formula  case  method  remark  quadrupole coupling C_Q of ¹⁷O [MHz]  field-gradient asymmetry η
amorphous InGaZnO$_4$ quenched at 3 K/ps  O atom (bonded to 2 Ga and 2 Zn; 3.43 Å from the defect) at interstitial H (charge -1; as a hydroxyl; nearest metals Ga at 2.4 Å, Ga at 2.5 Å, Zn at 2.5 Å, Ga at 2.6 Å and In at 2.7 Å)  r²SCAN  such values missed their lab check; a learned potential made the glass; metals trap two of the electrons, and in HSE06 such forms are almost never as stable as charge +1; includes a lasting rearrangement of the glass; the sign means little, as η is near 1  2.49  0.98